α-cristobalite SiO2(101) with 4.9 single silanols per nm², band of the Si-O stretch of OH bonded to Hf and Si (one mode per cell) at the reacting site after the step O-Hf(C5H5)(OH)2* + H2O → O-Hf(OH)3* + CpH (earlier: HfCp(NMe2)3 binds at O-H and loses NMe2 as HNMe2, then H2O replaces the grafted group's NMe2 with OH, releasing HNMe2 (twice)), 1.6 nm² cell / PBEsol (remark: not checked against measurements; the product may have lower forms) / IR intensity per cell with the field normal to the surface 1.1 km/mol
otherwise hydrogen-covered silicon (110) face, band of the bend of SiH bonded to two Cl and Ge (the higher in wavenumber of 2 such; one mode per cell) at the reacting site after the step SiHCl3(g) → SiHCl2* + Cl* (at two bonded surface atoms (bare Ge and bare Ge)), 1.3 nm² cell / rev-vdW-DF2 (remark: not checked against measurements; the product may have lower forms) / IR intensity per cell with the field normal to the surface 1.3 km/mol
bare Ru(0001), band of the C-C stretch of CH bonded to two C and Ru (mixed with the bend of CH bonded to two C and Ru; the 2nd highest in wavenumber of 4 such; one mode per cell) at the reacting site after the step C5H5* → C5H4* + H* (earlier: Cp is adsorbed alone), 1.0 nm² cell / PBEsol (remark: not checked against measurements; the product may have lower forms) / IR intensity per cell with the field normal to the surface 0.0 km/mol